- OH adsorbed on Rh(111) precovered with 1.9 (Cp) per nm², 1.57 nm² cell: rev-vdW-DF2 (remark: this method missed its lab check on clean surfaces) formation energy (against H2O(g) and H2(g)) -0.01 eV
- TiN(001)/m-HfO2(010)/TiN(001) (+3.7 O/nm²), Hf atom (bonded to 6 O at 1.99 to 2.27 Å; 3.4 Å from the defect's centre; 3.5 Å into the monoclinic HfO2(010) from the electrode's outer plane) at La on Hf's site (2.8 Å into the monoclinic HfO2(010) from the electrode's outer plane) in a stack: PBEsol ΔSCF on r2SCAN geometries (remark: atoms' shifts narrowly missed their lab check; one small model of the interface; the oxide's binding energies are probably too high) difference of the Hf 4f binding energy from that of gaseous HfF4 (the solid's counted from the Fermi level, and the gas's from the vacuum level) -9.01 eV
- aqueous oxidation of the Si-Ge bond of SiH-Ge at a corner of a ten-atom cage cut from silicon and capped with H, as on a (111) face, with Si elsewhere (a cluster model of SiGe) by peracetic acid, etchant conc. 1 M, single-step oxidation, 3 added explicit H₂O: LC-ωPBE-D3(BJ)/SMD//B3LYP-D4 (remark: this method missed its lab check; the change with temperature is unreliable; ωB97M-V's barriers for Ge and SiGe are far above those from measured etch rates) log10 of the Eyring rate per bond in s⁻¹ (80 °C, 1 mol/L of etchant) -9.5
- gaseous PtHMe(cod), name: (1,5-cyclooctadiene)hydrido(methyl)platinum: G0W0@ωB97X-D3(BJ)//ωB97X-D3(BJ) (remark: not checked against measurements) binding energy of occupied level 13 (counted from the highest, with levels of like energy grouped) 15.2 eV, binding energy of occupied level 14 (counted from the highest, with levels of like energy grouped) 15.9 eV, binding energy of occupied level 15 (counted from the highest, with levels of like energy grouped) 16.9 eV, binding energy of occupied level 16 (counted from the highest, with levels of like energy grouped) 17.7 eV, binding energy of occupied level 17 (counted from the highest, with levels of like energy grouped) 18.5 eV, binding energy of occupied level 18 (counted from the highest, with levels of like energy grouped) 20.0 eV
- B_1 on Ni(111): RPBE distance to the nearest Ni atom (at the easiest hop's saddle) 1.82 Å, height above the clean surface's outermost atom (at the easiest hop's saddle) 1.05 Å, Bader charge (at the easiest hop's saddle) 0.02 e, magnitude of its Hirshfeld spin moment (at the easiest hop's saddle) 0.04 μB
- yttrium-doped HfO2 in the polar Pca2_1 phase, Y on 6.25% of cation sites with compensating V_O on 1.56% of O sites, Hf30Y2O63 SQS supercell, one configuration, matched to the polar phase's (001) plane at +3% biaxial strain, own lowest-energy orientation: r2SCAN+rVV10 mean Bader charge of Y 2.25 e, mean Bader charge of Hf 2.73 e, mean Bader charge of O -1.37 e
- bare Si0.5Ge0.5(100), with buckled dimers (p(2×2)), C atom (in C5MoO5; bonded to O and Mo; one of 5 alike) of reacted Mo(CO)6 (split into C5MoO5 (on Ge and Si) and CO (on Si)), coverage 0.82 per nm²: r2SCAN ΔSCF on r2SCAN+rVV10 geometries (remark: not checked against measurements; one random arrangement of the alloy; other products may be lower) initial-state part of the C 1s shift (relative to C bonded to O and Mo in gaseous hexacarbonylmolybdenum) 0.07 eV
- interstitial oxygen near the interface between amorphous La2O3 and the underlying amorphous SiO2, layer: amorphous La2O3, distance from interface 1: 3.3 Å, bonded atoms: 3 La + 1 O (charge 0), 4 La (charge -2): HISS (remark: one site in one model; the defect moves or rebonds away from this site; not converged with the cell's size; the same calculation in HSE06 missed its lab check) transition level above valence band of amorphous La2O3 (0/-2) 2.24 eV
- solid Mo(C11H19N2)4 (C11H19N2 has SMILES CC(C)(C)c1cc(C(C)(C)C)[n-]n1), 2 formula units per primitive cell of the C2/c molecular crystal: r2SCAN+rVV10//rev-vdW-DF2 (remark: the same calculation in rev-vdW-DF2 missed its lab check on differences between like compounds) static sublimation energy (no vibrations) 196.3 kJ/mol, sublimation enthalpy at 298 K (estimated as the static energy minus 2RT) 191.4 kJ/mol
- cubic Y2O3 (Ia-3), vacancy of O next to a vacancy of Y, charge -2, spin 1/2, on the Y site with 6 O at a mean 2.28 Å, about C1 symmetry, nucleus: O with 4 Y at 2.25 to 2.35 Å, 2.35 Å from the atom with the most spin: r2SCAN on HSE06 geometries (remark: in a test radical the isotropic part was over 25% off the all-electron value) isotropic ¹⁷O hyperfine coupling a -12.8 MHz, axial ¹⁷O hyperfine coupling b (A∥ = a + 2b) -2.88 MHz
- bare alpha-Al2O3(0001), one impact of a neutral 25 eV Ar atom, incident along the normal, aimed at a point 0.1 Å from the highest Al atom, on a line that passes 0.10 Å from Al at the top and 1.61 Å from O 0.1 Å below the top, slab at 0 K, depths below the host's highest atom, negative above it: r2SCAN molecular dynamics (remark: one trajectory, not a mean) gain in potential energy (at 1.2 fs) -0.03 eV, gain in potential energy (at 7.1 fs) -0.07 eV, gain in potential energy (at 13 fs) -0.05 eV, gain in potential energy (at 18.9 fs) 1.50 eV, gain in potential energy (at 26.3 fs) 12.54 eV, gain in potential energy (at 65.4 fs) 11.89 eV
- aqueous Ge-Si scission with HF as the etching species (Ge(SiH3)(OH)2-SiH3 cluster for SiGe), extra explicit waters: 6, etchant: 1 M, mechanism: associative: LC-ωPBE-D3(BJ)/SMD//B3LYP-D4 (remark: this method missed its lab check; ωB97M-V's barriers for Ge and SiGe are far above those from measured etch rates) Gibbs energy barrier at 25 °C (largest rise from the reactants or any minimum reached first) 160.4 kJ/mol, log10 of the Eyring rate per bond in s⁻¹ (25 °C, 1 mol/L of etchant) -15.3
- 4H-carborundum, Zn_Si center, h Si site, moment 2 μB for q = 0 and 1 μB for q = -1, metastable structure for q = 0 and -1: HISS (remark: the spin is unsure; such values missed their lab check) emission width at 0 K (electron capture at charge 0) 0.37 eV, emission width at 0 K (hole capture at charge -1) 0.35 eV
- amorphous gallium-zinc oxide (1:1 Ga:Zn), O atom (bonded to 1 Ga and 3 Zn; 3.20 Å from the defect) at an O vacancy holding two H (charge +2; as one H on metal and a hydroxyl; the missing O was bonded to 1 Ga and 2 Zn; nearest metals Ga at 1.7 Å, Zn at 2.1 Å, Zn at 2.1 Å, Zn at 2.9 Å and Zn at 3.8 Å): DFT (r2SCAN) (remark: such values missed their lab check; a learned potential made the glass) quadrupole coupling C_Q of ¹⁷O 1.39 MHz, field-gradient asymmetry η 0.62
- boron nitride (BN) (F-43m), C_B–C_B pair, charge -1, spin 1/2, about C1 symmetry, nucleus: N with 3 B at 1.47 to 1.49 Å, 1.95 Å from the atom with the most spin: r2SCAN on HSE06 geometries (remark: this charge is never the stable one) quadrupole coupling eQVzz/h of ¹⁴N -1.61 MHz, net spin on the atom (in its Voronoi cell) 0.257 electrons
- 2H-MoSe2 (P63/mmc) with 6.25% of the Se atoms replaced by Sb (2.0×10²¹ cm⁻³), bulk layered structure, periodically repeated neutral impurities, r2SCAN+rVV10 lattice of the pure host, spin-orbit coupling not included: LAK on r2SCAN+rVV10 geometries (remark: not checked against measurements) energy of the conduction valley at 0.25 of the way from K to H relative to the band edge (undoped host) 0.172 eV, change on doping in the energy of the conduction valley at 0.25 of the way from K to H relative to the band edge 0.067 eV, depth of the valence valley at K below the valence band edge (undoped host) 0.315 eV